Computed values

Calculations on tetragonal Zn2CaSr3(110) surface (P4/mmm) (5.5 Å thin film) with HSE06 (remark: doubtful: it includes the strain energy of another functional's geometry) yield a specific surface energy of 0.44 J m⁻².

Calculations on Se-site P (P_Se) in monoclinic Ga2SeTe2 (Cc) (1-in-6 replacement) with PBEsol yield a net spin magnetisation per cell of 0.976 μ_B and a largest on-site spin moment of 0.365 μ_B.

Calculations on Mo-site W (W_Mo) in rhombohedral Al3Mo2V2 (R-3m) (1-in-8 replacement) with HSE06 yield an energy of substitution of 0.33 eV.

Calculations on the (001) surface of VFe2Pt2 (C2/m) (8.5 Å film) with PBEsol (remark: doubtful) yield a density of states within about 0.2 eV of the Fermi energy of 1.080 states/eV per atom, a spin polarization P close to the Fermi level of -34.74 % and a largest on-site spin moment of 2.763 μ_B.

With HSE06, we obtain for TiNi2Si3 (I4/mmm) (remark: doubtful: it includes the strain energy of another functional's geometry) an E_form of -0.56 eV per atom.

Calculations on the (100) surface of MnFeAl2 (I-4m2) (3.6 Å film) with HSE06 yield a calculated band gap of 0.00 eV.

With HSE06, we obtain for a neutral Ta vacancy defect (Vac_Ta) in cubic Ni3Ta (Pm-3n) (32-atom supercell, Ni-rich conditions) (remark: doubtful: it includes the strain energy of another functional's geometry) a defect formation energy of 4.69 eV.

Calculations on a two-dimensional crystal of Pb8S4Te3Se with r2SCAN yield a ⟨d_NN⟩ of 2.784 Å, a vertical distance between the top and bottom atoms of 3.079 Å, a unit-cell edge length a of 9.130 Å, a b of 17.55 Å, a mean bond length at the Se site for 5-fold coordination of 3.007 Å and a mean bond length at the Te site for 5-fold coordination of 3.169 Å.